Computed values

amorphous multicomponent oxide with In, Ga and Zn cations in a mole ratio of 2:1:1, In atom (bonded to 6 O; 3.76 Å from the defect) at interstitial H (charge -1; as H on metal; nearest metals In at 1.7 Å, Zn at 2.3 Å, Ga at 3.0 Å, In at 3.4 Å and In at 3.4 Å) by HSE06 on r2SCAN geometries (remark: such values missed their lab check, which had only other elements; a learned potential made the glass; usually not the lowest form at this charge) -> C_Q (e²qQ/h) of ¹¹⁵In -283 MHz
amorphous multicomponent oxide with In, Ga and Zn cations in a mole ratio of 4:2:3, In atom (bonded to 5 O at 2.02 to 2.20 Å), quenched, defect-free, sample ID 1 by LAK on r2SCAN geometries (remark: such values missed their lab check, which had only other elements; a learned potential made the glass) -> C_Q (e²qQ/h) of ¹¹⁵In -149 MHz
InGaZnO4 with an amorphous structure, In atom (bonded to 5 O; to 6 O without the defect; 2.41 Å from the defect) at interstitial H (charge -1; as a hydroxyl; nearest metals Ga at 2.3 Å, In at 2.4 Å, Ga at 2.4 Å, Ga at 2.6 Å and In at 3.0 Å) by LAK on r2SCAN geometries (remark: such values missed their lab check, which had only other elements; a learned potential made the glass; metals trap two of the electrons, and in HSE06 such forms are almost never as stable as charge +1; includes a lasting rearrangement of the glass) -> C_Q (e²qQ/h) of ¹¹⁵In 169 MHz
amorphous multicomponent oxide with In, Ga and Zn cations in a mole ratio of 10:1:1, In atom (bonded to 4 O; to 5 O without the defect; 2.58 Å from the defect) at an O vacancy (charge +2; the missing O was bonded to 3 In; nearest metals In at 2.4 Å, In at 2.6 Å, In at 2.9 Å, In at 2.9 Å and Zn at 3.2 Å) by LAK on r2SCAN geometries (remark: such values missed their lab check, which had only other elements; a learned potential made the glass) -> C_Q (e²qQ/h) of ¹¹⁵In -311 MHz
amorphous In-Ga-Zn oxide (In:Ga:Zn = 5:1:6), In atom (bonded to 4 O and 1 H; to 5 O without the defect; 2.17 Å from the defect) at interstitial H (charge -1; as H on metal; nearest metals In at 2.1 Å, In at 2.2 Å, In at 2.2 Å, In at 2.9 Å and Zn at 2.9 Å) by HSE06 on r2SCAN geometries (remark: such values missed their lab check, which had only other elements; a learned potential made the glass; usually not the lowest form at this charge) -> C_Q (e²qQ/h) of ¹¹⁵In -256 MHz
amorphous multicomponent oxide with In, Ga and Zn cations in a mole ratio of 2:1:2, In atom (bonded to 5 O at 2.09 to 2.15 Å), quenched, defect-free, sample ID 4 by LAK on r2SCAN geometries (remark: such values missed their lab check, which had only other elements; a learned potential made the glass) -> C_Q (e²qQ/h) of ¹¹⁵In 193 MHz
amorphous multicomponent oxide with In, Ga and Zn cations in a mole ratio of 3:1:1, In atom (bonded to 6 O; 3.74 Å from the defect) at an O vacancy holding two H (charge +2; as one H on metal and a hydroxyl; the missing O was bonded to 2 In and 2 Zn; nearest metals In at 2.0 Å, Zn at 2.2 Å, In at 2.4 Å, Zn at 2.7 Å and Zn at 3.1 Å) by LAK on r2SCAN geometries (remark: such values missed their lab check, which had only other elements; a learned potential made the glass) -> C_Q (e²qQ/h) of ¹¹⁵In -270 MHz
amorphous In-Ga oxide (In:Ga = 3:1), In atom (bonded to 5 O at 2.03 to 2.31 Å), defect-free, quenched sample 4 by r2SCAN with semicore states (remark: such values missed their lab check, which had only other elements; a learned potential made the glass) -> C_Q (e²qQ/h) of ¹¹⁵In 306 MHz